First-principles data

[HSE06 hybrid DFT] Li₆TaNb₄VCo₆Al₆ (P1): excess enthalpy over a mechanical mixture of Cc Li₃TaNb₂Co₃Al₃ and Cc Li₃Nb₂VCo₃Al₃ = 1.397 meV per atom